Simulation summary

Ba3Pt8Rb (R3m, no. 160) was studied in r2SCAN, where its net spin moment equals 0.00 μ_B/atom.
AlO3Ti6 (R-3m, no. 166) was studied in r2SCAN, where its net spin moment equals 0.00 μ_B/atom.
Within r2SCAN, AgCTi2 (P63/mmc, no. 194) (remark: the magnetic order is undecided) is found to have a net spin moment of 0.14 μ_B/atom.
Within HSE06, O4SSr (I41/a, no. 88) is found to have a net spin moment of 0.00 μ_B/atom.